Calculated properties

| crystal | system | functional | remark | result |
|---|---|---|---|---|
| SiF_ads → F_ads + Si_ads on the (211) surface of rhodium | - | harmonic transition-state theory on rev-vdW-DF2 | this method missed its lab check on barriers | log10 of the forward rate constant in s⁻¹ (200 °C) -5.4; log10 of the forward rate constant in s⁻¹ (300 °C) -2.1; log10 of the forward rate constant in s⁻¹ (400 °C) 0.1; log10 of the backward rate constant in s⁻¹ (300 °C, per site at unit coverages) 6.5 |
| the reaction SiH3Cl* → SiH2Cl* + H* on Si-terminated tetragonal MoSi2(112) precovered with 12.1 O per nm² | 1.24 nm² cell | harmonic transition-state theory on rev-vdW-DF2 | this method missed its lab check on clean surfaces' barriers; the surface itself rearranges; the layer has a lower arrangement that the search missed; may include a further rebuilding of the surface | log10 of the forward rate constant in s⁻¹ (200 °C) -1.7; log10 of the forward rate constant in s⁻¹ (300 °C) 0.8; log10 of the forward rate constant in s⁻¹ (400 °C) 2.6; log10 of the backward rate constant in s⁻¹ (300 °C, per site at unit coverages) 0.0 |
| the reaction CH3N(C)CH2* + O* → CH3N(C)CH* + OH* on W(110) | - | harmonic transition-state theory on optB88-vdW//rev-vdW-DF2 | the same calculation in rev-vdW-DF2 missed its lab check on barriers | log10 of the forward rate constant in s⁻¹ (200 °C, per site at unit coverages) -2.9; log10 of the forward rate constant in s⁻¹ (300 °C, per site at unit coverages) -0.1; log10 of the forward rate constant in s⁻¹ (400 °C, per site at unit coverages) 1.9; log10 of the backward rate constant in s⁻¹ (300 °C, per site at unit coverages) 7.5 |
| dissociation of adsorbed CH₂CO into adsorbed CH₂C and O on Ru(101̄1) | - | harmonic transition-state theory on rev-vdW-DF2 | this method missed its lab check on barriers | log10 of the forward rate constant in s⁻¹ (200 °C) 5.1; log10 of the forward rate constant in s⁻¹ (300 °C) 6.6; log10 of the forward rate constant in s⁻¹ (400 °C) 7.6; log10 of the backward rate constant in s⁻¹ (300 °C, per site at unit coverages) -1.8; log10 of the reaction probability per collision from the gas (300 °C) 0.0 |
| reaction Ti(N(CH3)2)2* + H* → Ti(N(CH3)2)* + HN(CH3)2* on Si/Ti-terminated C54-TiSi2(131) (axes a < b < c) | - | harmonic transition-state theory on RPBE//rev-vdW-DF2 | the saddle has no imaginary mode on a rigid slab; the surface itself rearranges; the saddle is only one stage's, and another may be higher; DFT didn't follow the whole path | log10 of the forward rate constant in s⁻¹ (200 °C, per site at unit coverages) -4.4; log10 of the forward rate constant in s⁻¹ (300 °C, per site at unit coverages) -1.6; log10 of the forward rate constant in s⁻¹ (400 °C, per site at unit coverages) 0.5; log10 of the backward rate constant in s⁻¹ (300 °C, per site at unit coverages) 5.0 |
| the reaction CH3CH2CH2* → CH3CH2CH* + H* on Si-terminated TiSi(210) (axes b < c < a) | - | harmonic transition-state theory on RPBE//rev-vdW-DF2 | the barrier may be too low, as DFT didn't follow the whole path | log10 of the forward rate constant in s⁻¹ (200 °C) 6.5; log10 of the forward rate constant in s⁻¹ (300 °C) 7.6; log10 of the forward rate constant in s⁻¹ (400 °C) 8.4; log10 of the backward rate constant in s⁻¹ (300 °C, per site at unit coverages) 6.0 |
| loss of one H atom from adsorbed CH₂CCH to the Co/Si-terminated CoSi₂(110) surface, leaving CHCCH* and H* | - | harmonic transition-state theory on RPBE//rev-vdW-DF2 | - | log10 of the forward rate constant in s⁻¹ (200 °C) 2.2; log10 of the forward rate constant in s⁻¹ (300 °C) 4.2; log10 of the forward rate constant in s⁻¹ (400 °C) 5.6; log10 of the backward rate constant in s⁻¹ (300 °C, per site at unit coverages) 7.8 |
| the reaction CH3C(C)(CH3)NH2* → CH3C(C)CH3* + NH2* on Mo(110) | - | harmonic transition-state theory on RPBE//rev-vdW-DF2 | - | log10 of the forward rate constant in s⁻¹ (200 °C) 6.2; log10 of the forward rate constant in s⁻¹ (300 °C) 7.5; log10 of the forward rate constant in s⁻¹ (400 °C) 8.4; log10 of the backward rate constant in s⁻¹ (300 °C, per site at unit coverages) 0.4 |
| loss of one H atom from adsorbed AlH₃ to the Al/Rh-terminated RhAl(110) surface, leaving AlH₂* and H* | - | harmonic transition-state theory on r2SCAN+rVV10//rev-vdW-DF2 | the same calculation in rev-vdW-DF2 missed its lab check on barriers | log10 of the forward rate constant in s⁻¹ (200 °C) 12.9; log10 of the forward rate constant in s⁻¹ (300 °C) 12.9; log10 of the forward rate constant in s⁻¹ (400 °C) 12.9; log10 of the backward rate constant in s⁻¹ (300 °C, per site at unit coverages) 12.3; log10 of the reaction probability per collision from the gas (300 °C) 0.0 |
| reaction Al(CH3CH(CH2)CH3)2(acac)* → Al(CH3CH(CH2)CH3)2* + acac* on Al-terminated θ-CuAl2(001) | acac: acetylacetonate | harmonic transition-state theory on optB88-vdW//rev-vdW-DF2 | the same calculation in rev-vdW-DF2 missed its lab check on barriers; DFT didn't follow the whole path | log10 of the forward rate constant in s⁻¹ (200 °C) -2.3; log10 of the forward rate constant in s⁻¹ (300 °C) 0.6; log10 of the forward rate constant in s⁻¹ (400 °C) 2.7; log10 of the reaction probability per collision from the gas (300 °C) -0.6 |
| c-[CH₂CHCHCH₂CHCHCHCH]* + O* → c-[CH₂CHCHCHCHCHCHCH]* + OH* on Cu(111) | - | harmonic transition-state theory on r2SCAN+rVV10//rev-vdW-DF2 | the same calculation in rev-vdW-DF2 missed its lab check on barriers | log10 of the forward rate constant in s⁻¹ (200 °C, per site at unit coverages) 9.4; log10 of the forward rate constant in s⁻¹ (300 °C, per site at unit coverages) 10.0; log10 of the forward rate constant in s⁻¹ (400 °C, per site at unit coverages) 10.5; log10 of the backward rate constant in s⁻¹ (300 °C, per site at unit coverages) 2.2 |
| the reaction SiH2N(C(CH3)(NCH3))(CH3)* → Me-amd* + SiH2* on Si-terminated MnP-type RhSi(011) (axes b < a < c) | Me-amd: N,N'-dimethylacetamidinate | harmonic transition-state theory on rev-vdW-DF2 | this method missed its lab check on barriers | log10 of the forward rate constant in s⁻¹ (200 °C) 6.9; log10 of the forward rate constant in s⁻¹ (300 °C) 7.8; log10 of the forward rate constant in s⁻¹ (400 °C) 8.5; log10 of the backward rate constant in s⁻¹ (300 °C, per site at unit coverages) 8.9 |